Calculated properties

Formula, Space group, Case, Theory, Remark, Result
reaction Rh(Me-amd)(CO)2* → Rh(Me-amd)(CO)* + CO* on Rh(111) precovered with 23.5 B per nm², -, "1.57 nm² cell, Me-amd: N,N'-dimethylacetamidinate", harmonic transition-state theory on rev-vdW-DF2, "this method missed its lab check on clean surfaces' barriers; the surface itself rearranges; an adsorbed state may be short-lived; the layer has a lower arrangement that the search missed; the search may have missed a lower arrangement of the layer; may be too fast, as any rise to the separated fragments isn't counted", log10 of the forward rate constant in s⁻¹ at 200 °C 2.1; log10 of the forward rate constant in s⁻¹ at 300 °C 4.6; log10 of the forward rate constant in s⁻¹ at 400 °C 6.4
a C vacancy near the interface of SiO2 on 4H-SiC(1-100), -, "1.2 Å into the 4H-SiC from interface 2, at a site bonded to 4 Si", r2SCAN meta-GGA, one site in one model; not converged with the cell's size; the same calculation in HSE06 missed its lab check, "spacing of the (q/q−1) and (q+1/q) charge transition levels, U_eff = ε(q/q−1) − ε(q+1/q), at q = +1 0.04 eV"
orthorhombic antimony(III) selenide, "Pnma, orthorhombic", Cu_i defect, r2SCAN+rVV10, -, "nearest-neighbour distance d_NN of Cu (neighbour: Se), charge +3 2.32 angstrom; nearest-neighbour distance d_NN of Cu (neighbour: Se), charge +1 2.36 angstrom; nearest-neighbour distance d_NN of Cu (neighbour: Se), charge -1 2.30 angstrom"
amorphous oxide with a metal composition of In:Ga:Zn = 3:1:2, -, "O atom (bonded to 2 In, 1 Ga and 1 Zn; 3.94 Å from the defect) at an O vacancy (charge 0; the missing O was bonded to 3 In; nearest metals In at 1.9 Å, In at 1.9 Å, In at 2.3 Å, Zn at 3.5 Å and Zn at 3.5 Å)", r2SCAN meta-GGA, not checked against measurements; a learned potential made the glass; with the core hole its sign may differ, initial-state O 1s binding energy relative to the average for oxygen in the defect-free film 0.12 eV; initial-state chemical shift of the O 1s XPS binding energy from the same atom's defect-free value -0.07 eV
"thermal ALD of RuAl on Al-terminated RuAl(100) from Ru(CO)5, then Al(CH3)2Cl, then H2", -, "doses: 10 Pa for 2 s then 100 Pa for 10 s then 100 Pa for 10 s, with 5 s purges", a mean-field microkinetic model on RPBE//rev-vdW-DF2 (worse than guessing on published processes), "this model missed its lab check; growth from the precursor alone may be false; the model has no sink for the precursor's carbon, so any that stays limits growth; the cycles deposit an excess of the co-reactant's metal, with solid C favoured; the co-reactant alone keeps depositing its own metal; not yet steady", net growth per cycle (GPC) of Al at 300 °C 1.5 atoms/nm²; net growth per cycle (GPC) of Ru at 300 °C 0.00 atoms/nm²
4H-SiC, P63mc, "vanadium (V, which isn't a vacancy) on Si's site next to interstitial C, 4H polytype, charge +3, Cs symmetry, local vibrational mode: the 3rd highest of 4, mostly of atoms other than the defect's C, in a phonon gap", r2SCAN meta-GGA, -, mode KE fraction on C at 1.41 Å from the defect C (maximum over 2 such atoms) 0.58; fraction of the mode's kinetic energy on a V atom 1.84 Å from the defect's C atom 0.04; mode kinetic energy fraction on the defect C 0.03; E_kin(atom)/E_kin(mode) for C at 1.41 Å from the defect C (smaller ratio of 2 such atoms) 0.02
homogeneous gas reaction in which Mo(CH2CHCHCH2)2 oxidatively adds HCl to afford MoH(CH2CHCHCH2)2Cl, -, -, r2SCAN-D4 on a saddle from the learned potential OrbMol-v2, not checked against measurements; DFT didn't confirm this saddle, "triplet-path TS energy relative to the isolated reactants (electronic, no ZPE) -3.9 kJ/mol"
titanium diboride, "P6/mmm, hexagonal", "V_B–F complex, F next to 3 Ti and 4 B", r2SCAN meta-GGA, not checked against measurements, interstitial F–vacancy binding energy without zero-point correction (positive = attractive) 3.52 eV; ZPE-corrected binding energy of interstitial fluorine to the vacancy (positive for attraction) 3.53 eV
a shorted capacitor of wurtzite Al0.67Sc0.33N (0001) between Ti-ended TiN(111) electrodes, -, "8 cation planes thick, ordered alloy with zigzag chains of the rarer cation, rock-salt TiN strained to fit the film, abrupt single-domain model, with Ta in place of the metal of the electrode's first plane at its top interface, polarized away from the top interface", r2SCAN+rVV10, not checked against measurements; the electrode is strained by up to 5.6%; an electrode reconstructed, out-of-plane polarisation at the film centre normalised to the bulk value 106 %
H loss from adsorbed H2O to give OH* and H* on Ru(0001) after preadsorption of 1.9 C5H5 per nm², -, 1.59 nm² cell, harmonic transition-state theory on RPBE//rev-vdW-DF2, any barrier to entering the layer is left out, "base-10 logarithm of the reaction probability per incident gas molecule at 300 °C, if not blocked by the layer -8.4"
C-type yttrium(III) oxide, -, "Hf_Y–H_i, in its lowest form at each charge", DD-r2SCAN, the pair may not be bound; not checked against measurements, "P_min (q = +2, E_F at VBM), lowest principal value of the elastic dipole tensor P_ij (P > 0 for expansion) -6.2 eV; second-largest principal value of the elastic dipole tensor P_ij at q = +2 with the Fermi level at the valence band edge (positive sign for expansion) -2.5 eV; highest principal component of the elastic dipole tensor, P_max (charge state +2, Fermi level at the valence band maximum, positive for expansion of the host) -1.6 eV"
amorphous Ta2O5 with 4.7 OH per nm², -, "C atom (in C4H12N2Ti; bonded to 3 H and N; one of 4 alike) of the adsorbed product of the step O-H* + O-Ti(NMe2)3* → (O)2Ti(NMe2)2* + HNMe2 (earlier: Ti(NMe2)4 binds at O-H and loses NMe2 as HNMe2), coverage 0.79 per nm²", PBEsol ΔSCF on r2SCAN+rVV10 geometries, "not checked against measurements; one small patch, and a learned potential made the glass; the surface is metastable, as it has a lower form; the product may have lower forms", "carbon 1s core-level binding-energy shift relative to C bonded to 3 H and N in gaseous Ti[N(CH3)2]4, mean of 8 atoms of this kind -0.86 eV"
the aqueous cleavage of the Si-O bond of Si(NH2)3-OSiH3 (a cluster model of silicon oxynitride) by HF with HCl, -, "3 further explicit waters, etchant at 1 mol/L, its parts already together, associative path", r2SCAN-D4/SMD//B3LYP-D4, this method missed its lab check, ΔG(isolated reactants → H-transfer TS4) at 25 °C -72.1 kJ/mol; Gibbs free energy change from the separated reactants to the fourth intermediate (an adduct) at 25 °C -65.9 kJ/mol; ΔG(separated reactants → product complex) at 25 °C -148.2 kJ/mol
a shorted capacitor of wurtzite GaN (0001) between NbO2-ended SrNbO3(001) electrodes, -, "8 cation planes thick, cubic perovskite SrNbO3 strained to fit the film, single domain, planes counted from the interface that the polarization points away from", r2SCAN+rVV10, not checked against measurements; an interface reacted, average Bader charge of the cations in cation plane 1 1.59 e; average Bader charge of the cations in cation plane 2 1.62 e; average Bader charge of the cations in cation plane 3 1.62 e; average Bader charge of the cations in cation plane 4 1.62 e; average Bader charge of the cations in cation plane 5 1.62 e; average Bader charge of the cations in cation plane 6 1.62 e
amorphous In-Ga oxide (In:Ga = 1:5), -, "Ga atom (bonded to 6 O; 3.49 Å from the defect) at an O vacancy holding one H (charge -1; as H on metal; the missing O was bonded to 1 In and 2 Ga; nearest metals In at 1.8 Å, Ga at 2.0 Å, Ga at 2.2 Å, Ga at 3.3 Å and Ga at 3.5 Å)", r2SCAN meta-GGA, "not checked against measurements; a learned potential made the glass; metals trap two of the electrons, and in HSE06 such forms are almost never as stable as charge +1; without the cell's charged background, about 0.2 eV higher per unit of positive charge; with the core hole its sign may differ", initial-state Ga 1s binding energy relative to the average for gallium in the defect-free film -0.25 eV; initial-state chemical shift of the Ga 1s XPS binding energy from the same atom's defect-free value -0.04 eV
"hydroxylated α-cristobalite SiO2(101) (single silanols, 4.9 OH/nm²)", -, "gain peak (mostly the symmetric C-H stretch of CH3 bonded to N) in the infrared difference spectrum (after less before, reacting groups only, field normal to the surface, 20 cm-1 line width) of the step Al-O-H* + Hf(NMe2)4 → Al-O-Hf(NMe2)3* + HNMe2 (earlier: AlMe3 monomer binds at O-H and loses Me as CH4, then H2O replaces the grafted group's Me with OH, releasing CH4 (twice)), 1.6 nm² cell", r2SCAN+rVV10, such values missed their lab check in r2SCAN+rVV10; the product may have lower forms, ν̃_harm 2939 cm-1
T-phase (P4mm) PbTiO3 (001) layer between two grounded Al (001) contacts, -, "16 cation planes thick, ending in TiO2 below and PbO above, fcc Al strained to fit the film, abrupt single-domain model", r2SCAN+rVV10, "not checked against measurements; carriers spilled into the film in r2SCAN+rVV10, so barriers and fields reflect a pinned band edge, not the interface; an electrode reconstructed; sensitive to the k-mesh; such voltages were far off in lab checks, mostly with the wrong sign", built-in potential at zero displacement field (top minus bottom electron barrier) 0.68 V
amorphous In-Ga-Zn oxide (In:Ga:Zn = 2:1:2), -, "In atom (bonded to 5 O at 2.08 to 2.27 Å), defect-free, quenched sample 7", HSE06 on r2SCAN geometries, "such values missed their lab check, which had only other elements; a learned potential made the glass", ¹¹⁵In nuclear quadrupole coupling constant (C_Q) 134 MHz
reaction Co(Me-amd)2* → Co(CH3NC(CH3)NCH2)(Me-amd)* + H* on Co/Si-terminated CoSi(100) precovered with 2.6 Me-amd per nm², -, "1.56 nm² cell, Me-amd: N,N'-dimethylacetamidinate", optB88-vdW//rev-vdW-DF2, "the same calculation in rev-vdW-DF2 missed its lab check on clean surfaces' barriers; the surface itself rearranges; the layer rearranges into a higher form than its reference, and a lower one may exist", forward activation barrier from the adsorbed reactant 0.71 eV
"tetragonal ZrO2:Zn,W (P42/nmc, 6.25% Zn and 6.25% W relative to all cations)", -, "stress-free, one quasi-random Zr28Zn2W2O64 cell", HSE06 on r2SCAN+rVV10 geometries, not checked against measurements, "energy of the highest filled state with respect to the polar Pca2_1 phase's, with the anions as the alignment reference -0.15 eV; E_CBM − E_CBM(polar Pca21 phase), aligned at the anions 0.15 eV"
clean Co(0001) surface, -, "Mo atom (bonded to 8 C, and to 4 Co of the surface) of intact adsorbed Mo(C6H6)2, coverage 1.19 per nm²", r2SCAN+rVV10, "partly dissociated, with a bond stretched by over 18%", shortest Mo-C bond distance 2.23 angstrom; longest Mo-C bond distance 2.37 angstrom; distance from Mo to the nearest surface Co atom 2.39 angstrom; longest Mo–Co bond length to the surface 3.03 angstrom; height z (z = 0 at the top heavy atom of the adsorbate-free surface) 2.1 angstrom
monoclinic gallia, -, "W_Ga defect, charge 0, spin 3/2, on the Ga site with 6 O at a mean 2.00 Å, about Cs symmetry, nucleus: W with 6 O at 2.07 to 2.14 Å, part of the defect and with the most spin", DD-PBE0 on HSE06 geometries, "transition-metal guests' couplings missed their lab check; much of the isotropic part may be the PAW potential's error; the PAW potential made test molecules' isotropic parts too large; the orbital term is left out, and may be large; the isotropic part lacks core polarization", isotropic component of the ¹⁸³W hyperfine interaction -185 MHz
Janus monolayer PbGeSe2 of SnS type with Ge–Se in the top sublayer and Pb–Se in the bottom sublayer, -, "in a form with no polar shift, on its own relaxed lattice", r2SCAN+rVV10, not checked against measurements, energy difference ΔE relative to the polar phase 139.54 meV per 4-atom cell
amorphous oxide with a metal composition of In:Ga:Zn = 1:2:1, -, "In atom (bonded to 6 O; to 5 O without the defect; 2.96 Å from the defect) at interstitial H (charge -1; as H on metal; nearest metals Ga at 1.6 Å, Ga at 1.8 Å, Ga at 2.8 Å, In at 3.0 Å and Ga at 3.2 Å)", HSE06 on r2SCAN geometries, "such values missed their lab check, which had only other elements; a learned potential made the glass; usually not the lowest form at this charge; the sign means little, as η is near 1", ¹¹⁵In nuclear quadrupole coupling constant (C_Q) -254 MHz
clean Cu(110) surface, -, "surface Cu atom (bonded to 11 Cu, and to Si of the adsorbate; 1.1 Å below the adsorbate-free surface's top heavy atom) beside the adsorbed product of the step SiH4 → SiH3* + H*, coverage 0.93 per nm²", r2SCAN on r2SCAN+rVV10 geometries, the product may have lower forms, ground-state partial charge on Cu from Bader analysis 0.00 e; Bader charge of Cu with the core hole (hole charge included) 0.53 e
Ga3AlP4, P-43m, "interstitial As, an ordered alloy, with the pure elements as reservoirs", HSE06 hybrid DFT, a lower state may be missing; not checked against measurements, formation energy at the VBM for charge state -1 5.51 eV
aqueous equilibrium [Ce(H2O)9]⁴⁺ + C6H5O7³⁻ ⇌ [Ce(C6H5O7)(H2O)5]⁺ + 4 H2O, -, "ligand, in any protonation state: citrate", ωB97M-V/SMD//B3LYP-D4 with 12 explicit outer waters, this method missed its lab check; the method's mean absolute error on like measurements is 2.5 log units, log10 of the complex formation constant at 25 °C 21.2; standard molar Gibbs energy of reaction at 25 °C -121.2 kJ/mol
intermediate species in the vapor-phase ligand exchange of W(CH3)Cl4 with Al(CH3)3 producing W(CH3)2Cl3 and Al(CH3)2Cl, -, "doublet, with both the old and the new bonds", ωB97X-D3(BJ), -, length of the W–Cl bond that is cleaved in the reaction 2.70 angstrom; W-Cl Mayer bond order (bond broken by the reaction) 0.38; length of the Al–C bond that is cleaved in the reaction 2.40 angstrom; Al-C Mayer bond order (bond broken by the reaction) 0.28; W-C bond distance (bond that forms during the reaction) 2.15 angstrom; Mayer bond order of the W–C bond formed in the reaction 0.97
amorphous indium gallium oxide with an atomic In:Ga ratio of 1:2, -, "O atom (bonded to 3 Ga; 2.79 Å from the defect) at an O vacancy holding one H (charge +1; as H on metal; the missing O was bonded to 3 Ga; nearest metals Ga at 1.7 Å, Ga at 1.9 Å, Ga at 2.2 Å, In at 3.2 Å and Ga at 3.7 Å)", r2SCAN meta-GGA, such values missed their lab check; a learned potential made the glass; includes a lasting rearrangement of the glass, nuclear quadrupole coupling constant C_Q of ¹⁷O 6.66 MHz; quadrupole asymmetry parameter η 0.08
molybdenum at the coincidence-lattice interface of copper (111) with the titanium-terminated (111) face of TiN, -, "one solute atom per 0.66 nm², matched at 4:3 surface cells, rotated by 30°, TiN strained by -2.4% and -2.4%", DFT (PBEsol), "the same calculation in r2SCAN missed its lab check; an idealized interface, with no sites tried inside the TiN; the conductor would break within itself first", "effect of solute on work of separation, per solute atom, Rice-Wang (positive = cohesion-enhancing, negative = embrittling), TiN-side fracture surface carrying the solute 1.31 eV"
amorphous gallium zinc oxide with an atomic Ga:Zn ratio of 5:1, -, "O atom (bonded to 3 Ga; 2.71 Å from the defect) at an O vacancy with one H 4.0 Å away (charge +1; as H on metal; the missing O was bonded to 3 Ga; the metals nearest to the vacant site are Ga at 1.7 Å, Ga at 2.1 Å, Ga at 2.4 Å, Ga at 3.0 Å and Ga at 3.4 Å)", r2SCAN meta-GGA, such values missed their lab check; a learned potential made the glass; includes a lasting rearrangement of the glass, nuclear quadrupole coupling constant C_Q of ¹⁷O 5.49 MHz; quadrupole asymmetry parameter η 0.23
zinc-blende GaP, F-43m, "Cu on Ga's site, charge -1, spin 1/2, about C1 symmetry, nucleus: P with 1 Cu at 2.30 Å and 3 Ga at 2.34 to 2.36 Å, 2.3 Å from the atom with the most spin", DD-PBE0 on HSE06 geometries, the isotropic part lacks core polarization, ³¹P isotropic hyperfine interaction a_iso 200 MHz; ³¹P dipolar HFC A_dip (A∥ = A_iso + 2A_dip) 75.0 MHz